Simulation summary

When gaseous Ga(Me-amd)3 (Me-amd: N,N'-dimethylacetamidinato) is calculated with PBE0-D3(BJ), the shortest Ga–N bond distance between the central atom and a ligand is 2.058 Å, the maximum Ga-N distance between the central atom and its ligands is 2.061 Å, the intrinsic atomic orbital charge on the central Ga is 0.94 e and the net Bader charge on the Ga center is 1.86 e.
We ran ωB97X-D3(BJ) on gaseous Ga(Me-amd)⁻ (doublet, rearranged, anion of: (N,N'-dimethylacetamidinato)gallium) (remark: the ion is at best metastable) and found that its minimum Ga-N distance is 2.025 Å.